Simulation summary

1. InGaZnO₄ in the amorphous phase, O atom (neighbours Zn at 1.91 Å (which has 4 O), Zn at 2.06 Å (5 O), In at 2.15 Å (5 O), In at 2.35 Å (6 O); 1.79 Å from the defect) at an O vacancy (charge +2; the missing O was bonded to 1 In, 1 Ga and 1 Zn; nearest metals In at 2.1 Å, Ga at 2.3 Å, Zn at 2.4 Å, In at 3.0 Å and In at 3.4 Å): DFT (r2SCAN) (remark: not checked against measurements; a learned potential made the glass; without the cell's charged background, about 0.2 eV higher per unit of positive charge; with the core hole its sign may differ) initial-state oxygen 1s core-electron binding energy minus its mean value in the film without defects 0.47 eV, change in the atom's initial-state O 1s binding energy on introducing the defect 0.94 eV